Simulation summary

compound & system & method & remark & base-10 logarithm of the forward rate per unoccupied site in s⁻¹, from the gas at 1 Torr, 150 °C & base-10 logarithm of the forward rate per unoccupied site in s⁻¹, from the gas at 1 Torr, 250 °C & base-10 logarithm of the forward rate per unoccupied site in s⁻¹, from the gas at 1 Torr, 350 °C & log10 of the first-order rate constant in s⁻¹ for reaction of the adsorbed reactant at 150 °C & log10 of the first-order rate constant in s⁻¹ for reaction of the adsorbed reactant at 250 °C & log10 of the first-order rate constant in s⁻¹ for reaction of the adsorbed reactant at 350 °C \\
\hline
amorphous SiO$_2$ with 1.4 free OH per nm² & ligand transfer O* + WOF4 → O-WOF3* + F*, which hands F to a top Si atom (originally bonded to 4 O), 1.45 nm² cell & transition-state theory on r²SCAN+rVV10 & not checked against measurements; a higher saddle may lie on the way; one patch of a glass that a learned potential made; the site is in a strained three-membered ring; the surface is metastable, as it has a lower form & 2.2 & 1.9 & 1.7 & 2.7 & 4.7 & 6.0 \\